DFT results

crystal	space group	case	theory	result
Ba2PtPdPb4	Amm2	-	r2SCAN	volume 28.9 Å³ per atom
ScHfTi2N4	#10	-	PET-OMat-S (machine-learned potential)	bulk modulus 241 GPa
Zr3Rh2PdAlIn2	#38	biaxially strained by -1% in the (001) plane	r2SCAN	volume 18.3 Å³ per atom
LuAuAg	#107	-	HSE06	lowest optical phonon at the zone centre (negative if imaginary) 95.30 cm⁻¹
Cs2KRuC6N6	#225	-	SevenNet-0 (machine-learned potential)	lowest optical phonon at the zone centre (negative if imaginary) -72.52 cm⁻¹
Pb3Hg3S2Te4	#99	-	PBEsol	reflectance at 589 nm 59.30 %; refractive index at 193 nm 1.187; extinction coefficient at 193 nm 1.538
Sr2AgAuO4	#12	-	SevenNet-l3i5 (machine-learned potential)	formation energy -1.53 eV per atom
Na2TeF6	#163	-	PET-MAD-S 1.6+D3(BJ) (machine-learned potential)	transverse speed of sound in a polycrystal 2.074 km/s; elastic Debye temperature 282.1 K
RbKNaSb	P63mc	-	PBEsol	bulk modulus 14 GPa
Nb6Zn7	#166	-	optB88-vdW	density of states within about 0.4 eV of the Fermi level 0.684 states/eV per atom
Yb3PbC	#221	-	PBEsol	lowest optical phonon at the zone centre (negative if imaginary) 47.52 cm⁻¹; reflectance at 589 nm 34.47 %; refractive index at 589 nm 1.718; extinction coefficient at 589 nm 1.761; refractive index at 193 nm 0.967; extinction coefficient at 193 nm 1.579
Rb2GeH5F	#107	keeping the Rb2SiH5F lattice	HSE06	computed smallest direct gap 3.342 eV; shear modulus (Hill average) 8.94 GPa; Young's modulus (Hill average) 23.17 GPa; elastic constant C11 34.44 GPa; elastic constant C12 13.40 GPa; elastic constant C13 12.64 GPa
Ge3AsO4F3	#1	-	GW (G₀W₀@HSE06)	computed smallest direct gap 6.744 eV
PdPtSe2O6	#2	-1% strain applied along the [001] axis	r²SCAN+rVV10	hole mass (harmonic mean over directions) 2.360 m_e
Ru5Ni3	#65	-	PBEsol	computed band gap 0.00 eV
CsVI6	#216	-	r2SCAN	magnetic moment 0.01 μB per atom